Simulation summary

rhombohedral Pt4Si3P2S3 (space group R3) by the learned potential PET-MAD, at its own relaxed structure and not DFT's -> volume V after geometry optimisation with a machine-learned force field 16.21 Å3/atom, ML-potential energy of formation for structures optimised with the same potential -0.806 eV per atom, machine-learned force field energy above the hull of competing phases at MLFF-optimised geometries 9 meV/atom
trigonal Zr2CaCN2 (space group P-3m1) by r2SCAN meta-GGA -> ΔE_f -1.49 eV per atom